Calculated properties

Compound  Symmetry  Case  Functional  Core-level shift [eV]  BE shift due to core-hole screening [eV]
B19 TiPd  Pmma  Ti 2p core level, reference: titanium, in space group 194  DFT (r2SCAN)  -0.02  -0.25
C14 Zn2Ti  No. 194  Ti 2p core level, reference: titanium, in space group 194  DFT (r2SCAN)  0.00  -0.11
L12 TiCo3  Pm-3m  Ti 2p core level, reference: titanium, in space group 194  DFT (r2SCAN)  0.29  0.40
α-PtTi  -  Ti 2p core level, reference: titanium, in space group 194  DFT (r2SCAN)  0.15  -0.35